Computed values

Task: estimate the r²SCAN+rVV10 result for amorphous 25.2Na<sub>2</sub>O-23Al<sub>2</sub>O<sub>3</sub>-29.6SiO<sub>2</sub>-22.2MgO (mol%) (remark: a learned potential made the glass; this method failed its lab check; its conductivities tend to be low).
Answer: Allen-Feldman thermal conductivity (600 K) 1.08 W/(m K)

Q: What does r²SCAN+rVV10 give for amorphous Ga50Sn23Zn18Zr9 oxide (remark: a learned potential made the glass; this method failed its lab check; its conductivities tend to be low)?
A: The Allen-Feldman thermal conductivity (600 K) is 0.981 W/(m K).

Task: estimate the r²SCAN+rVV10 result for amorphous 55.8ZnO-21.2In<sub>2</sub>O<sub>3</sub>-23SnO<sub>2</sub> (mol%) (remark: a learned potential made the glass; this method failed its lab check; its conductivities tend to be low).
Answer: Allen-Feldman thermal conductivity (100 K) 0.448 W/(m K), Allen-Feldman thermal conductivity (150 K) 0.585 W/(m K), Allen-Feldman thermal conductivity (200 K) 0.679 W/(m K), Allen-Feldman thermal conductivity (250 K) 0.742 W/(m K), Allen-Feldman thermal conductivity (400 K) 0.838 W/(m K) and Allen-Feldman thermal conductivity (500 K) 0.865 W/(m K)

Task: estimate the r²SCAN+rVV10 result for amorphous 71.8SnO<sub>2</sub>-10.6Ga<sub>2</sub>O<sub>3</sub>-7.1In<sub>2</sub>O<sub>3</sub>-10.6ZnO (mol%) (remark: a learned potential made the glass; this method failed its lab check; its conductivities tend to be low).
Answer: Allen-Feldman thermal conductivity (100 K) 0.445 W/(m K), Allen-Feldman thermal conductivity (150 K) 0.595 W/(m K), Allen-Feldman thermal conductivity (200 K) 0.699 W/(m K), Allen-Feldman thermal conductivity (250 K) 0.772 W/(m K), Allen-Feldman thermal conductivity (400 K) 0.888 W/(m K) and Allen-Feldman thermal conductivity (500 K) 0.923 W/(m K)

Task: estimate the r²SCAN+rVV10 result for amorphous Si<sub>52</sub>C<sub>23</sub>H<sub>25</sub> (2.187 g/cm3) (remark: a learned potential made the glass; this method failed its lab check; its conductivities tend to be low).
Answer: Allen-Feldman thermal conductivity (100 K) 0.325 W/(m K), Allen-Feldman thermal conductivity (150 K) 0.462 W/(m K), Allen-Feldman thermal conductivity (200 K) 0.555 W/(m K), Allen-Feldman thermal conductivity (250 K) 0.617 W/(m K), Allen-Feldman thermal conductivity (400 K) 0.714 W/(m K) and Allen-Feldman thermal conductivity (500 K) 0.744 W/(m K)

Q: What does r²SCAN+rVV10 give for amorphous 44.6In<sub>2</sub>O<sub>3</sub>-20.7Al<sub>2</sub>O<sub>3</sub>-19.8WO<sub>3</sub>-14.9ZnO (mol%) (remark: a learned potential made the glass; this method failed its lab check; its conductivities tend to be low)?
A: The Allen-Feldman thermal conductivity (600 K) is 0.808 W/(m K).

Task: estimate the r²SCAN+rVV10 result for amorphous Si<sub>0.7</sub>Zr<sub>0.21</sub>B<sub>0.09</sub>O<sub>1.521</sub>N<sub>0.29</sub> (remark: a learned potential made the glass; this method failed its lab check; its conductivities tend to be low).
Answer: Allen-Feldman thermal conductivity (600 K) 0.943 W/(m K)

Task: estimate the r²SCAN+rVV10 result for amorphous 37In<sub>2</sub>O<sub>3</sub>-42.5SnO<sub>2</sub>-20.5ZrO<sub>2</sub> (mol%) (remark: a learned potential made the glass; this method failed its lab check; its conductivities tend to be low).
Answer: Allen-Feldman thermal conductivity (100 K) 0.445 W/(m K), Allen-Feldman thermal conductivity (150 K) 0.595 W/(m K), Allen-Feldman thermal conductivity (200 K) 0.702 W/(m K), Allen-Feldman thermal conductivity (250 K) 0.776 W/(m K), Allen-Feldman thermal conductivity (400 K) 0.891 W/(m K) and Allen-Feldman thermal conductivity (500 K) 0.925 W/(m K)

Q: What does r²SCAN+rVV10 give for amorphous 73.9Ga<sub>2</sub>O<sub>3</sub>-26.1SiO<sub>2</sub> (mol%) (remark: a learned potential made the glass; this method failed its lab check; its conductivities tend to be low)?
A: The Allen-Feldman thermal conductivity (100 K) is 0.468 W/(m K), the Allen-Feldman thermal conductivity (150 K) is 0.623 W/(m K), the Allen-Feldman thermal conductivity (200 K) is 0.724 W/(m K), the Allen-Feldman thermal conductivity (250 K) is 0.794 W/(m K), the Allen-Feldman thermal conductivity (400 K) is 0.904 W/(m K) and the Allen-Feldman thermal conductivity (500 K) is 0.938 W/(m K).

Task: estimate the r²SCAN+rVV10 result for amorphous Si26Te74 (remark: a learned potential made the glass; this method failed its lab check; its conductivities tend to be low).
Answer: Allen-Feldman thermal conductivity (100 K) 0.108 W/(m K), Allen-Feldman thermal conductivity (150 K) 0.113 W/(m K), Allen-Feldman thermal conductivity (200 K) 0.116 W/(m K), Allen-Feldman thermal conductivity (250 K) 0.117 W/(m K), Allen-Feldman thermal conductivity (400 K) 0.119 W/(m K) and Allen-Feldman thermal conductivity (500 K) 0.119 W/(m K)

Q: What does r²SCAN+rVV10 give for amorphous 38.9Ta<sub>2</sub>O<sub>5</sub>-40.3PbO-11.1TiO<sub>2</sub>-9.7GeO<sub>2</sub> (mol%) (remark: a learned potential made the glass; this method failed its lab check; its conductivities tend to be low)?
A: The Allen-Feldman thermal conductivity (100 K) is 0.293 W/(m K), the Allen-Feldman thermal conductivity (150 K) is 0.389 W/(m K), the Allen-Feldman thermal conductivity (200 K) is 0.460 W/(m K), the Allen-Feldman thermal conductivity (250 K) is 0.512 W/(m K), the Allen-Feldman thermal conductivity (400 K) is 0.601 W/(m K) and the Allen-Feldman thermal conductivity (500 K) is 0.630 W/(m K).

Task: estimate the r²SCAN+rVV10 result for amorphous Ge<sub>21</sub>Sb<sub>6</sub>Se<sub>73</sub> (remark: a learned potential made the glass; this method failed its lab check; its conductivities tend to be low).
Answer: Allen-Feldman thermal conductivity (600 K) 0.132 W/(m K)

Task: estimate the r²SCAN+rVV10 result for amorphous As<sub>16</sub>Se<sub>78</sub>Te<sub>6</sub> (remark: a learned potential made the glass; this method failed its lab check; its conductivities tend to be low).
Answer: Allen-Feldman thermal conductivity (100 K) 0.124 W/(m K), Allen-Feldman thermal conductivity (150 K) 0.130 W/(m K), Allen-Feldman thermal conductivity (200 K) 0.132 W/(m K), Allen-Feldman thermal conductivity (250 K) 0.134 W/(m K), Allen-Feldman thermal conductivity (400 K) 0.135 W/(m K) and Allen-Feldman thermal conductivity (500 K) 0.135 W/(m K)

Task: estimate the r²SCAN+rVV10 result for amorphous 88.9SnO<sub>2</sub>-11.1In<sub>2</sub>O<sub>3</sub> (mol%) (remark: a learned potential made the glass; this method failed its lab check; its conductivities tend to be low).
Answer: Allen-Feldman thermal conductivity (600 K) 0.903 W/(m K)

Task: estimate the r²SCAN+rVV10 result for amorphous Si<sub>0.81</sub>Sr<sub>0.19</sub>O<sub>0.943</sub>N<sub>0.578</sub> (remark: a learned potential made the glass; this method failed its lab check; its conductivities tend to be low).
Answer: Allen-Feldman thermal conductivity (100 K) 0.382 W/(m K), Allen-Feldman thermal conductivity (150 K) 0.556 W/(m K), Allen-Feldman thermal conductivity (200 K) 0.683 W/(m K), Allen-Feldman thermal conductivity (250 K) 0.777 W/(m K), Allen-Feldman thermal conductivity (400 K) 0.947 W/(m K) and Allen-Feldman thermal conductivity (500 K) 1.01 W/(m K)

Q: What does r²SCAN+rVV10 give for amorphous Ge<sub>37</sub>Ga<sub>6</sub>Te<sub>57</sub> (remark: a learned potential made the glass; this method failed its lab check; its conductivities tend to be low)?
A: The Allen-Feldman thermal conductivity (100 K) is 0.149 W/(m K), the Allen-Feldman thermal conductivity (150 K) is 0.156 W/(m K), the Allen-Feldman thermal conductivity (200 K) is 0.158 W/(m K), the Allen-Feldman thermal conductivity (250 K) is 0.159 W/(m K), the Allen-Feldman thermal conductivity (400 K) is 0.161 W/(m K) and the Allen-Feldman thermal conductivity (500 K) is 0.161 W/(m K).

Q: What does r²SCAN+rVV10 give for amorphous Ti67Nb17Ga9Zr7 oxide (remark: a learned potential made the glass; this method failed its lab check; its conductivities tend to be low)?
A: The Allen-Feldman thermal conductivity (600 K) is 1.29 W/(m K).

Task: estimate the r²SCAN+rVV10 result for amorphous 70.1ZnO-20.1In<sub>2</sub>O<sub>3</sub>-9.7Al<sub>2</sub>O<sub>3</sub> (mol%) (remark: a learned potential made the glass; this method failed its lab check; its conductivities tend to be low).
Answer: Allen-Feldman thermal conductivity (100 K) 0.431 W/(m K), Allen-Feldman thermal conductivity (150 K) 0.556 W/(m K), Allen-Feldman thermal conductivity (200 K) 0.641 W/(m K), Allen-Feldman thermal conductivity (250 K) 0.699 W/(m K), Allen-Feldman thermal conductivity (400 K) 0.787 W/(m K) and Allen-Feldman thermal conductivity (500 K) 0.813 W/(m K)

Task: estimate the r²SCAN+rVV10 result for amorphous 67SiO<sub>2</sub>-33BaO (mol%) (remark: a learned potential made the glass; this method failed its lab check; its conductivities tend to be low).
Answer: Allen-Feldman thermal conductivity (100 K) 0.312 W/(m K), Allen-Feldman thermal conductivity (150 K) 0.401 W/(m K), Allen-Feldman thermal conductivity (200 K) 0.464 W/(m K), Allen-Feldman thermal conductivity (250 K) 0.510 W/(m K), Allen-Feldman thermal conductivity (400 K) 0.597 W/(m K) and Allen-Feldman thermal conductivity (500 K) 0.629 W/(m K)

Task: estimate the r²SCAN+rVV10 result for amorphous Si<sub>0.93</sub>Al<sub>0.07</sub>O<sub>0.587</sub>N<sub>0.919</sub> (remark: a learned potential made the glass; this method failed its lab check; its conductivities tend to be low).
Answer: Allen-Feldman thermal conductivity (100 K) 0.459 W/(m K), Allen-Feldman thermal conductivity (150 K) 0.735 W/(m K), Allen-Feldman thermal conductivity (200 K) 0.948 W/(m K), Allen-Feldman thermal conductivity (250 K) 1.11 W/(m K), Allen-Feldman thermal conductivity (400 K) 1.40 W/(m K) and Allen-Feldman thermal conductivity (500 K) 1.50 W/(m K)

Task: estimate the r²SCAN+rVV10 result for amorphous Si<sub>24</sub>Se<sub>50</sub>Te<sub>26</sub> (remark: a learned potential made the glass; this method failed its lab check; its conductivities tend to be low).
Answer: Allen-Feldman thermal conductivity (100 K) 0.110 W/(m K), Allen-Feldman thermal conductivity (150 K) 0.117 W/(m K), Allen-Feldman thermal conductivity (200 K) 0.121 W/(m K), Allen-Feldman thermal conductivity (250 K) 0.124 W/(m K), Allen-Feldman thermal conductivity (400 K) 0.128 W/(m K) and Allen-Feldman thermal conductivity (500 K) 0.129 W/(m K)

Task: estimate the r²SCAN+rVV10 result for amorphous 53.8In<sub>2</sub>O<sub>3</sub>-30.8MgO-15.4SnO<sub>2</sub> (mol%) (remark: a learned potential made the glass; this method failed its lab check; its conductivities tend to be low).
Answer: Allen-Feldman thermal conductivity (600 K) 0.863 W/(m K)

Task: estimate the r²SCAN+rVV10 result for amorphous N55Si45 at 3.016 g/cm³ (remark: a learned potential made the glass; this method failed its lab check; its conductivities tend to be low).
Answer: Allen-Feldman thermal conductivity (100 K) 0.518 W/(m K), Allen-Feldman thermal conductivity (150 K) 0.851 W/(m K), Allen-Feldman thermal conductivity (200 K) 1.11 W/(m K), Allen-Feldman thermal conductivity (250 K) 1.30 W/(m K), Allen-Feldman thermal conductivity (400 K) 1.63 W/(m K) and Allen-Feldman thermal conductivity (500 K) 1.74 W/(m K)

Q: What does r²SCAN+rVV10 give for amorphous Ge22As14Se53Te11 (remark: a learned potential made the glass; this method failed its lab check; its conductivities tend to be low)?
A: The Allen-Feldman thermal conductivity (600 K) is 0.141 W/(m K).

Q: What does r²SCAN+rVV10 give for amorphous 80.4HfO<sub>2</sub>-13.8TiO<sub>2</sub>-5.8Al<sub>2</sub>O<sub>3</sub> (mol%) (remark: a learned potential made the glass; this method failed its lab check; its conductivities tend to be low)?
A: The Allen-Feldman thermal conductivity (100 K) is 0.400 W/(m K), the Allen-Feldman thermal conductivity (150 K) is 0.566 W/(m K), the Allen-Feldman thermal conductivity (200 K) is 0.696 W/(m K), the Allen-Feldman thermal conductivity (250 K) is 0.794 W/(m K), the Allen-Feldman thermal conductivity (400 K) is 0.956 W/(m K) and the Allen-Feldman thermal conductivity (500 K) is 1.01 W/(m K).

Q: What does r²SCAN+rVV10 give for amorphous As<sub>24</sub>Se<sub>76</sub> (remark: a learned potential made the glass; this method failed its lab check; its conductivities tend to be low)?
A: The Allen-Feldman thermal conductivity (100 K) is 0.130 W/(m K), the Allen-Feldman thermal conductivity (150 K) is 0.137 W/(m K), the Allen-Feldman thermal conductivity (200 K) is 0.140 W/(m K), the Allen-Feldman thermal conductivity (250 K) is 0.141 W/(m K), the Allen-Feldman thermal conductivity (400 K) is 0.143 W/(m K) and the Allen-Feldman thermal conductivity (500 K) is 0.144 W/(m K).

Q: What does r²SCAN+rVV10 give for amorphous 51ZrO<sub>2</sub>-39TiO<sub>2</sub>-10HfO<sub>2</sub> (mol%) (remark: a learned potential made the glass; this method failed its lab check; its conductivities tend to be low)?
A: The Allen-Feldman thermal conductivity (100 K) is 0.466 W/(m K), the Allen-Feldman thermal conductivity (150 K) is 0.681 W/(m K), the Allen-Feldman thermal conductivity (200 K) is 0.839 W/(m K), the Allen-Feldman thermal conductivity (250 K) is 0.952 W/(m K), the Allen-Feldman thermal conductivity (400 K) is 1.13 W/(m K) and the Allen-Feldman thermal conductivity (500 K) is 1.19 W/(m K).

Task: estimate the r²SCAN+rVV10 result for amorphous 38.9Ta<sub>2</sub>O<sub>5</sub>-61.1TiO<sub>2</sub> (mol%) (remark: a learned potential made the glass; this method failed its lab check; its conductivities tend to be low).
Answer: Allen-Feldman thermal conductivity (100 K) 0.371 W/(m K), Allen-Feldman thermal conductivity (150 K) 0.522 W/(m K), Allen-Feldman thermal conductivity (200 K) 0.634 W/(m K), Allen-Feldman thermal conductivity (250 K) 0.718 W/(m K), Allen-Feldman thermal conductivity (400 K) 0.860 W/(m K) and Allen-Feldman thermal conductivity (500 K) 0.907 W/(m K)

Q: What does r²SCAN+rVV10 give for amorphous 24.2Ga<sub>2</sub>O<sub>3</sub>-42.2SnO<sub>2</sub>-33.5ZnO (mol%) (remark: a learned potential made the glass; this method failed its lab check; its conductivities tend to be low)?
A: The Allen-Feldman thermal conductivity (600 K) is 0.983 W/(m K).

Q: What does r²SCAN+rVV10 give for amorphous Ta59Al18Zr18Ba5 oxide (remark: a learned potential made the glass; this method failed its lab check; its conductivities tend to be low)?
A: The Allen-Feldman thermal conductivity (600 K) is 0.869 W/(m K).

Q: What does r²SCAN+rVV10 give for amorphous 68.3SnO<sub>2</sub>-19.8Ga<sub>2</sub>O<sub>3</sub>-12ZnO (mol%) (remark: a learned potential made the glass; this method failed its lab check; its conductivities tend to be low)?
A: The Allen-Feldman thermal conductivity (600 K) is 0.978 W/(m K).

Q: What does r²SCAN+rVV10 give for amorphous 48.1Al<sub>2</sub>O<sub>3</sub>-37PbO-14.8SiO<sub>2</sub> (mol%) (remark: a learned potential made the glass; this method failed its lab check; its conductivities tend to be low)?
A: The Allen-Feldman thermal conductivity (600 K) is 0.928 W/(m K).